DFT results

NiTa [#129] by PBEsol => elastic constant C13 181.0 GPa, elastic constant C33 342.5 GPa, elastic constant C44 110.5 GPa, Poisson's ratio (Hill average) 0.332, longitudinal speed of sound in a polycrystal 4.950 km/s, transverse speed of sound in a polycrystal 2.480 km/s
KNaCdTe2 [I-4m2] by vdW-DF3-opt1 => elastic constant C13 10.82 GPa, elastic constant C33 39.05 GPa, elastic constant C44 0.98 GPa, Poisson's ratio (Hill average) 0.386
ZnMgTlBO₃Br₂ [#146] by PBEsol => elastic constant C13 22.96 GPa, elastic constant C33 31.69 GPa, elastic constant C44 5.75 GPa, Poisson's ratio (Hill average) 0.346, longitudinal speed of sound in a polycrystal 3.545 km/s, transverse speed of sound in a polycrystal 1.720 km/s
InSiS3 [P-31m] by rVV10 => elastic constant C13 10.50 GPa, elastic constant C33 38.72 GPa, elastic constant C44 6.73 GPa, Poisson's ratio (Hill average) 0.283
PbCoCu2O4 [P4/mmm] by PBEsol => elastic constant C13 43.60 GPa, elastic constant C33 63.12 GPa, elastic constant C44 12.92 GPa, largest spin moment on one atom 1.310 μB, Poisson's ratio (Hill average) 0.359, longitudinal speed of sound in a polycrystal 4.248 km/s
PbFeMn₂ [#123] by PBEsol => elastic constant C13 101.9 GPa, elastic constant C33 171.5 GPa, elastic constant C44 104.1 GPa, largest spin moment on one atom 2.894 μB, Poisson's ratio (Hill average) 0.262, longitudinal speed of sound in a polycrystal 4.119 km/s
GaAg₂ScS₄ [#82] by HSE12s => elastic constant C13 54.01 GPa, elastic constant C33 76.03 GPa, elastic constant C44 20.19 GPa, Poisson's ratio (Hill average) 0.379, longitudinal speed of sound in a polycrystal 4.439 km/s, transverse speed of sound in a polycrystal 1.960 km/s
Bi₂STeBr₂ [#156] by LDA => elastic constant C13 17.28 GPa, elastic constant C33 33.45 GPa, elastic constant C44 12.61 GPa, Poisson's ratio (Hill average) 0.283